| compound | space group | case | theory | remark | result | expt. |
|---|---|---|---|---|---|---|
| CdGeSb2Te5 | P3m1 | -2% biaxial strain in the (0001) plane | rev-vdW-DF2 | - | energy relative to the unstrained cell 5.469 meV/atom; mean in-plane stress, positive in tension -1.472 GPa | - |
| VWN2 | Imm2 | +1% biaxial strain in the (010) plane | rev-vdW-DF2 | - | calculated band gap 0.0 eV | - |
| LuOF | R-3m | - | DFT-PBEsol | - | lowest optical phonon at the zone centre (negative if imaginary) 98.09 cm⁻¹; mean electronic relative permittivity 3.540; long-wavelength refractive index (mean over directions) 1.881; birefringence (extraordinary less ordinary index) -0.059 | - |
| tetragonal BaMnO2S | P4/mmm, No. 123 | - | CHGNet 0.3.0 (machine-learned potential) | - | bulk modulus 89 GPa | - |
| MgSnO2 | P21/m | -0.5% uniaxial strain along [010] | revPBE+D3(BJ) | - | volume 15 Å³/atom | - |
| L12 ScPt3 | - | - | DFT-r2SCAN | - | density of states within about 0.2 eV of the Fermi level 0.679 states/eV per atom; mean Fermi velocity 4.036 10⁵ m/s; shear modulus (Hill average) 100.9 GPa; Young's modulus (Hill average) 262.5 GPa; elastic constant C11 319.5 GPa; elastic constant C12 169.9 GPa | - |
| SnSi2Ge3 | P3m1 | -2.4% biaxial strain in the (11-20) plane | GFN1-xTB (tight binding) | - | volume 24 Å³/atom | - |
| tetragonal ZrMoSe8 | P422, No. 89 | - | SevenNet-l3i5 (machine-learned potential) | without LO-TO splitting | top optical phonon 221 cm-1 | - |
| Hf5TiN6 | P4/mmm | +2% uniaxial strain along [100], other dimensions held | DFT-PBE | - | density of states within about 0.4 eV of the Fermi level 0.343 states/eV per atom | - |
| FeAl2O4 spinel | - | [110] axis strained uniaxially by -2% | DFT-PBE | doubtful: the average over energy may be far from the value at the Fermi level itself, and can even change the other way | density of states within about 0.4 eV of the Fermi level 0.393 states/eV per atom | - |
| tetragonal ZrGeO4 | P4/nbm, No. 125 | - | GW (G0W0@PBE) | - | calculated smallest direct gap 5.309 eV | - |
| Sc2TaNbO8 | P2 | -2.25% uniaxial strain along [001] | DFT-r2SCAN | - | energy relative to the unstrained cell 4.251 meV/atom; uniaxial stress, positive in tension -4.983 GPa | - |
| tetragonal NbZrSi2O8 | I-4m2, No. 119 | (110) biaxial strain, ε = -3% | DFT-PBE | - | calculated band gap 0.0 eV | - |
| trigonal Y2Ag3CrF12 | P3, No. 143 | - | PBE+U | - | lattice constant a 6.307 Å; lattice constant c 6.778 Å | - |
| rhombohedral CrMoN2 | R-3m, No. 166 | - | MACE-MPA-0 (machine-learned potential) | not the ground state; doubtful: it relaxed to a cell whose proportions differ from the given one's by over 8% | shear modulus (Hill average) 87.97 GPa; Young's modulus (Hill average) 232.9 GPa; elastic constant C11 379.0 GPa; elastic constant C12 172.4 GPa; elastic constant C13 161.7 GPa; elastic constant C33 266.2 GPa | - |
| rhombohedral Sb2Te3 | R-3m, No. 166 | (0001) biaxial strain, ε = -2% | PBE+D3(BJ) | - | lattice constant a 4.189 Å; lattice constant c 30.46 Å; density 6.740 g/cm³; mean distance to the nearest neighbour 3.017 Å; shortest distance from Te to its first shell of neighbours 2.988 Å; longest distance from Te to its first shell of neighbours 3.135 Å | unstrained Sb2Te3 (Bi2Te3 type, R-3m): a = 4.26, c = 30.5 Å; unstrained Sb2Te3 (trigonal, R-3m): density 6.505 g/cm³ |